Simulation summary

At the DFT (r2SCAN) level, Hf3Ta3ZrV2 [R3] (remark: doubtful) shows an energy of mixing ΔE_mix (reference states: HfTaZr and HfTaV, both in space group P3m1) of 31.29 meV per atom.

According to PET-OMat-S (machine-learned potential), MgZn2Se2Te [Imm2] has a formation energy from the elements of -0.8 eV atom⁻¹.